Si(NH3)2F4·2NH3 (Cmce)
functional: r2SCAN+rVV10
average volume per atom: 8.5 Å3/atom

SmTe2 (P4/nmm)
functional: r2SCAN+rVV10
interband part of Im ε(ω) at a photon energy of 0.5 eV: 4.4
interband part of Im ε(ω) at a photon energy of 0.75 eV: 1.5
interband part of Im ε(ω) at a photon energy of 1 eV: 1.4
interband part of Im ε(ω) at a photon energy of 1.25 eV: 2.1
interband part of Im ε(ω) at a photon energy of 1.5 eV: 3.2
interband part of Im ε(ω) at a photon energy of 2 eV: 3.7

C5H9N9O2S (P-1)
functional: r2SCAN meta-GGA
r2SCAN E_g w/o SOC: 2.61 eV

CuWO4 (copper tungsten oxide) (P-1)
functional: r2SCAN meta-GGA
electron effective mass at 28° from the b axis: 2.2 m_0
electron effective mass at 26° from the a axis: 19 m_0
m_e* (20° from c*): 33 m_0

Sc3P2S (P-3m1)
functional: r2SCAN meta-GGA
width of the hyperbolic region: 0.00 eV
mean imaginary dielectric constant ε₂ due to interband transitions at wavelengths of 800 to 2500 nm: 5.3

Ni2PtSi2 (nickel platinum silicide) (P4/mbm)
functional: r2SCAN meta-GGA
bulk elastic modulus: 211 GPa

C11H12O5S (P-1)
functional: r2SCAN+rVV10
m*_DOS (electrons): 3.3 m_0
CB effective density of states at 300 K: 1.5e+20 per cm³
ΔE to next CB: 0.16 eV
hole effective mass m_p*: 37 m_0
m_h* (DOS): 12 m_0
effective density of states in the valence band at 300 K: 1.1e+21 per cm³

Ba2In4GaSn3 intermetallic (P-4m2)
functional: r2SCAN meta-GGA
reflectance at a wavelength of 450 nm: 62 %
reflectance at a wavelength of 550 nm: 61 %
reflectance at a wavelength of 633 nm: 58 %
reflectance at a wavelength of 650 nm: 58 %

Rb2YOsO6 (rubidium yttrium osmium oxide) (Fm-3m)
functional: r2SCAN meta-GGA
magnitude of m_s(Os) with SOC: 0.23 μB

IrPd5Al6 (Immm)
functional: r2SCAN meta-GGA
N(E_F) with SOC: 0.36 per eV per atom

Ba3Sr3Ca2 intermetallic (Pmmm)
functional: r2SCAN meta-GGA
formation energy per atom: 0.02 eV/atom

Hf6RuBi2 (P-62m)
functional: r2SCAN meta-GGA
reflectance at a wavelength of 450 nm: 49 %
reflectance at a wavelength of 550 nm: 52 %
reflectance at a wavelength of 633 nm: 54 %
reflectance at a wavelength of 650 nm: 54 %

Ba2La3Ti3NbO15 (P3c1)
functional: r2SCAN meta-GGA
in-plane electron effective mass m*_ab: 2.4 m_0

VRu2Rh5 intermetallic (Fmm2)
functional: r2SCAN meta-GGA
3d-projected electron count per V site in the occupied bands: 3.8
occupied V 3d band center relative to the Fermi level: -2.39 eV
4d-projected electron count per Ru site in the occupied bands: 7.2
occupied Ru 4d band center relative to the Fermi level: -3.21 eV
4d-projected electron count per Rh site in the occupied bands: 8.2
occupied Rh 4d band center relative to the Fermi level: -3.46 eV

Cs6SF4 (Cmcm)
functional: r2SCAN+rVV10
d_NN(Cs–F): 2.88 angstrom
d_NN(Cs–S): 3.30 angstrom

GaSn5 (Cmmm)
functional: r2SCAN meta-GGA
small-sphere absorption in water over the 400–700 nm range: 3.9 μm²/μm³
small-sphere absorption in water over the 700–1350 nm range: 1.4 μm²/μm³